First-principles data

- LiBa2(HF2)F4 [Amm2]: r2SCAN+rVV10 crystal density 5.24 g/cm^3, decomposition energy (negative if stable) 53 meV/atom, cohesive energy 4.89 eV atom⁻¹
- V2CrO4 [I4_1/amd]: r2SCAN crystal density 4.96 g/cm^3, decomposition energy (negative if stable) 99 meV/atom, cohesive energy 5.83 eV atom⁻¹, density of states at the Fermi level 0.38 per eV per atom
- TlCdCrF5 [Pmmm]: r2SCAN+U crystal density 5.09 g/cm^3
- Fe8C [I4/mmm]: r2SCAN crystal density 7.58 g/cm^3, cohesive energy 4.94 eV atom⁻¹, density of states at the Fermi level 0.463 per eV per atom
- Sr3Ge4O5Se6 [Cm]: r2SCAN crystal density 4.14 g/cm^3, decomposition energy (negative if stable) 43 meV/atom, cohesive energy 4.42 eV atom⁻¹
- Ti2CBr2 [P-3m1]: r2SCAN+rVV10 crystal density 5.19 g/cm^3, cohesive energy 5.38 eV atom⁻¹, density of states at the Fermi level 0.24 per eV per atom
- FeLi2F4 [P-1]: r2SCAN crystal density 3.45 g/cm^3, decomposition energy (negative if stable) 50 meV/atom, cohesive energy 4.41 eV atom⁻¹
- RbTlGeTe4 [I-4]: r2SCAN+rVV10 crystal density 5.36 g/cm^3, cohesive energy 2.83 eV atom⁻¹